Calculated properties

Task: estimate the rev-vdW-DF2//r²SCAN+rVV10 result for the reaction OH(surface) + 1/2 F2(g) → F(surface) + 1/2 O2(g) + 1/2 H2(g) on silicon (100)-(2×1) whose dimers each hold one OH and one hydrogen, all OH on the same side of the row, after 1.7 OH per nm² are replaced by fluorine (1.18 nm² surface cell) (remark: r2SCAN+rVV10 missed its lab check on metals).
Answer: coverage-averaged reaction energy, 0 → this coverage -0.62 eV

Q: What does LAK give for BaCuBi (space group P6_3/mmc) (r2SCAN-optimized geometry) (remark: without dispersion, so weakly bound layers or chains may lie too far apart; its Fermi surface is small, so slight doping could change this greatly; it has a gap, or nearly one, in some functional, so may be no metal)?
A: The ρ₀λ product along a (constant mean free path approximation) is 1060 ×10⁻¹⁶ Ω m², the ρ₀λ product along c (constant mean free path approximation) is 2510 ×10⁻¹⁶ Ω m² and the resistivity times electron mean free path (same λ for all states, from the directional mean of the conductivity) is 1310 ×10⁻¹⁶ Ω m².

Q: What does r²SCAN+rVV10//PBE0-D3(BJ) give for the gas-phase reaction Ta((CH3)3CN)(N(CH3)2)3 → Ta((CH3)3CN)(CH3NCH2)(N(CH3)2) + HN(CH3)2 (remark: the same calculation in ωB97M-V missed its lab check on main-group barriers; the saddle lies below the separated products)?
A: The ΔH‡(298 K), single step is 148.4 kJ mol⁻¹.

Q: What does B2GP-PLYP-D3(BJ)//ωB97X-D3(BJ) give for the gas-phase dissociative electron attachment e⁻ + TiHCl3 → TiHCl2⁻ + Cl (remark: not checked against measurements)?
A: The Eth (thermochemical, 0 K) is 2.54 eV.

Task: estimate the ωB97M-V//ωB97X-D3(BJ) result for the gas-phase addition reaction of OsO4 with H2 giving OsO2(OH)2 (remark: not checked against measurements).
Answer: 298 K reaction enthalpy -168.4 kJ mol⁻¹, reaction Gibbs energy ΔrG at 100 °C and 1 bar -133.7 kJ mol⁻¹, reaction Gibbs energy ΔrG at 200 °C and 1 bar -124.1 kJ mol⁻¹, reaction Gibbs energy ΔrG at 300 °C and 1 bar -114.4 kJ mol⁻¹ and reaction Gibbs energy ΔrG at 400 °C and 1 bar -104.7 kJ mol⁻¹

Task: estimate the ωB97M-V//ωB97X-D3(BJ) result for the gas-phase dissociative ionization e⁻ + Si(OMe)3(OAc) → Si(OMe)2(OAc) + OCH3⁺ (rearranged) + 2 e⁻ (remark: not checked against measurements).
Answer: Eth (thermochemical, 0 K) 12.15 eV

Q: What does DD-RSH-CAM give for As-site Se (Se_As) in zincblende indium monoarsenide (remark: a further charge may be stable; this method missed its lab check)?
A: The max. stable charge state q is 1 e and the lowest stable charge state is 0.00 e.

Task: estimate the transition-state theory on optB88-vdW//r²SCAN+rVV10 (no better than guessing on published processes) result for the initial uptake of (2,4-dimethylpentadienyl)(ethylcyclopentadienyl)ruthenium after the inhibitor bis(dimethylamino)dimethylsilane (100 Pa; a layer with a one-molecule gap in each cell wherever it stays) on bare TiN(100) vs. amorphous SiO2 (4.1 OH nm⁻²) (P_prec = 10 Pa) (remark: r2SCAN+rVV10 missed its lab check on sticking probabilities; first steps on ideal surfaces, not a film's selectivity; one patch of a glass that a learned potential made; the slab has a lower form; this approach missed its lab check on selectivity; uptake on SiO2 is rough; uptake on TiN(100) is rough).
Answer: decimal log of the ratio of uptake rates on TiN(100) and on SiO2 at 150 °C -10.6 and decimal log of the ratio of uptake rates on TiN(100) and on SiO2 at 250 °C -9.8